Calculated properties

## trigonal CaCu2S2 [P-3m1]
r2SCAN results
electric field gradient V_zz at Ca: -0.24 ×10²¹ V/m²
electric field gradient asymmetry η at the calcium nucleus: 0.00
modulus of the calcium nuclear quadrupole coupling e²Qq/h: 0.238 MHz
highest NQR transition frequency for Ca: 0.051 MHz
electric field gradient V_zz at Cu: 1.01 ×10²¹ V/m²
electric field gradient asymmetry η at the copper nucleus: 0.00

## orthorhombic RbKCd2Cl6 [Cmcm]
r2SCAN+rVV10 results
electric field gradient V_zz at Rb: 2.25 ×10²¹ V/m²
electric field gradient asymmetry η at the rubidium nucleus: 0.11
modulus of the rubidium nuclear quadrupole coupling e²Qq/h: 7.28 MHz
highest NQR transition frequency for Rb: 3.65 MHz
electric field gradient V_zz at K: 1.38 ×10²¹ V/m²
electric field gradient asymmetry η at the potassium nucleus: 0.24